Simulation summary

formula, space group, theory, E(VB) − E(VB−1) [eV]
Cs2Mg3Br8, C2/m, r2SCAN+rVV10, 0.00
lanthanum dititanate, Cmc2_1, r2SCAN, 0.00